Simulation summary

Calculations on CuAu3 (#139) with r²SCAN yield a calculated band gap of 0.00 eV. Experiment gives CuAu3 (ordered L1_2, Pm-3m) a band gap of 0 eV (metallic, no gap).